Computed values

Q: What does r²SCAN give for Ru solute in ScAl in Pm-3m, #221 (element-rich limits at μ_i = μ_i(pure element) or where a vacancy formation energy reaches zero, other compounds neglected) (remark: this method missed its lab check; may not be converged with the cell's size; this route is in doubt)?
A: The equilibrium activation energy of diffusion by Sc vacancies, from its most stable site (Sc-rich) is 4.77 eV and the equilibrium activation energy of diffusion by Sc vacancies, from its most stable site (Al-rich) is 1.82 eV.